[SevenNet-l3i5 (machine-learned potential)] Nb5W4Co [P4/mmm] (remark: not the ground state): atomic volume = 16.7 Å3/atom
[revM11] CsSrBr3 [P4/mbm]: computed band gap = 9.87 eV
[PET-OMat-S (machine-learned potential)] TaTi3C2Al2 [Pmm2] (remark: without LO-TO splitting): maximum zone-center phonon frequency (no LO-TO splitting) = 716 1/cm
[LDA] Nb4Ag3 [P6/mmm]: atomic volume = 16.9 Å3/atom